Simulation summary

## beta-Ga₂O₃ in C2/m, Pd_Ga defect, charge 0, spin 1/2, on the Ga site with 6 O at a mean 2.00 Å, about C1 symmetry, nucleus: O with 2 Ga at 1.83 to 1.84 Å and 1 Pd at 2.00 Å, 2.0 Å from the atom with the most spin
HSE results
principal component of A(¹⁷O) with the smallest absolute value: -11.4 MHz
oxygen-17 hyperfine interaction tensor eigenvalue with the middle absolute value: -11.6 MHz
largest-magnitude principal value of the ¹⁷O hyperfine tensor: -16.8 MHz
core-polarization contribution to the ¹⁷O isotropic hyperfine coupling constant: 0.49 MHz

## alpha-Al₂O₃, Ir_Al defect, charge -1, spin 1/2, about C1 symmetry, nucleus: O with 3 Al at 1.83 to 2.00 Å and 1 Ir at 2.08 Å, 2.08 Å from the atom with the most spin
HSE results
principal component of A(¹⁷O) with the smallest absolute value: -6.03 MHz
oxygen-17 hyperfine interaction tensor eigenvalue with the middle absolute value: -6.23 MHz
largest-magnitude principal value of the ¹⁷O hyperfine tensor: -12.0 MHz
core-polarization contribution to the ¹⁷O isotropic hyperfine coupling constant: 0.73 MHz

## o-HfO₂ in Pca2₁, Ta_Hf-N_O associate, charge +1, spin 1/2, on the O site with 3 Hf at a mean 2.10 Å, about C1 symmetry, nucleus: O with 3 Hf at 2.03 to 2.16 Å, 2.68 Å from the atom with the most spin
HSE results
remark: the electron may be partly the host's own
principal component of A(¹⁷O) with the smallest absolute value: -5.49 MHz
oxygen-17 hyperfine interaction tensor eigenvalue with the middle absolute value: -5.54 MHz
largest-magnitude principal value of the ¹⁷O hyperfine tensor: -24.7 MHz
core-polarization contribution to the ¹⁷O isotropic hyperfine coupling constant: 5.09 MHz

## monoclinic O₂Zr, V_O-Ga_Zr associate, charge 0, spin 1/2, on the O site with 3 Zr at a mean 2.09 Å, about C1 symmetry, nucleus: O with 4 Zr at 2.11 to 2.28 Å, 4.97 Å from the atom with the most spin
HSE results
remark: this charge is never the stable one
principal component of A(¹⁷O) with the smallest absolute value: -5.19 MHz
oxygen-17 hyperfine interaction tensor eigenvalue with the middle absolute value: -5.31 MHz
largest-magnitude principal value of the ¹⁷O hyperfine tensor: -8.38 MHz
core-polarization contribution to the ¹⁷O isotropic hyperfine coupling constant: 0.52 MHz

## ordered Hf₀.₅Zr₀.₅O₂ in Pc, N_O-Al_Hf associate, polar orthorhombic phase, Hf and Zr in alternate (001) planes, charge +3, spin 1/2, on the O site with 2 Hf and 1 Zr at a mean 2.11 Å, about C1 symmetry, nucleus: O with 1 N at 1.34 Å and 2 Zr at 2.22 to 2.32 Å, 1.34 Å from the atom with the most spin
HSE results
principal component of A(¹⁷O) with the smallest absolute value: 9.11 MHz
oxygen-17 hyperfine interaction tensor eigenvalue with the middle absolute value: 11.0 MHz
largest-magnitude principal value of the ¹⁷O hyperfine tensor: -57.7 MHz
core-polarization contribution to the ¹⁷O isotropic hyperfine coupling constant: 16.3 MHz

## cubic MgO in Fm3̄m, Na_Mg-Na_Mg associate, charge -1, spin 1/2, about C2v symmetry, nucleus: O with 4 Mg at 2.05 to 2.19 Å and 2 Na at 2.30 Å, with the most spin
HSE results
remark: HSE06, which gave the structure, may spread the hole too far
principal component of A(¹⁷O) with the smallest absolute value: 68.5 MHz
oxygen-17 hyperfine interaction tensor eigenvalue with the middle absolute value: 68.8 MHz
largest-magnitude principal value of the ¹⁷O hyperfine tensor: -240 MHz
core-polarization contribution to the ¹⁷O isotropic hyperfine coupling constant: 86.7 MHz

## rutile O₂Ti in P4₂/mnm, Hᵢ-Al_Ti associate, charge +1, spin 1/2, about C1 symmetry, nucleus: O with 3 Ti at 1.95 to 2.00 Å, 2.77 Å from the atom with the most spin
HSE results
principal component of A(¹⁷O) with the smallest absolute value: -1.27 MHz
oxygen-17 hyperfine interaction tensor eigenvalue with the middle absolute value: -1.52 MHz
largest-magnitude principal value of the ¹⁷O hyperfine tensor: -13.8 MHz
core-polarization contribution to the ¹⁷O isotropic hyperfine coupling constant: 3.32 MHz

## hexagonal La₂O₃ in P3̄m1, Sr_La-N_O associate, charge +3, spin 1/2, on the O site with 4 La at a mean 2.39 Å, about C1 symmetry, nucleus: O with 3 La at 2.36 to 2.40 Å and 1 Sr at 2.42 Å, 3.18 Å from the atom with the most spin
HSE results
principal component of A(¹⁷O) with the smallest absolute value: -0.16 MHz
oxygen-17 hyperfine interaction tensor eigenvalue with the middle absolute value: -0.25 MHz
largest-magnitude principal value of the ¹⁷O hyperfine tensor: -3.35 MHz
core-polarization contribution to the ¹⁷O isotropic hyperfine coupling constant: 0.60 MHz

## wurtzite OZn, Mo_Zn defect, charge +3, spin 1/2, about Cs symmetry, nucleus: O with 1 Mo at 1.86 Å and 3 Zn at 2.10 to 2.20 Å, 1.86 Å from the atom with the most spin, mean of 2 alike
HSE results
principal component of A(¹⁷O) with the smallest absolute value: 7.18 MHz
oxygen-17 hyperfine interaction tensor eigenvalue with the middle absolute value: 8.23 MHz
largest-magnitude principal value of the ¹⁷O hyperfine tensor: -21.3 MHz
core-polarization contribution to the ¹⁷O isotropic hyperfine coupling constant: 4.88 MHz

## alpha-quartz O₂Si, Zr_Si-Zr_Si associate, charge -1, spin 1/2, about C1 symmetry, nucleus: O with 1 Si at 1.59 Å and 1 Zr at 1.97 Å, 1.97 Å from the atom with the most spin
HSE results
remark: a lower, rearranged state exists
principal component of A(¹⁷O) with the smallest absolute value: -9.38 MHz
oxygen-17 hyperfine interaction tensor eigenvalue with the middle absolute value: -9.70 MHz
largest-magnitude principal value of the ¹⁷O hyperfine tensor: -16.2 MHz
core-polarization contribution to the ¹⁷O isotropic hyperfine coupling constant: 1.07 MHz

## ZrSiO4 in I41/amd, vacancy of O, charge +1, spin 1/2, about Cs symmetry, nucleus: O with 1 Si at 1.63 Å and 2 Zr at 2.16 to 2.23 Å, 3.51 Å from the atom with the most spin, mean of 2 alike
HSE results
remark: this charge is never the stable one
principal component of A(¹⁷O) with the smallest absolute value: -2.66 MHz
oxygen-17 hyperfine interaction tensor eigenvalue with the middle absolute value: -2.76 MHz
largest-magnitude principal value of the ¹⁷O hyperfine tensor: -9.84 MHz
core-polarization contribution to the ¹⁷O isotropic hyperfine coupling constant: 1.71 MHz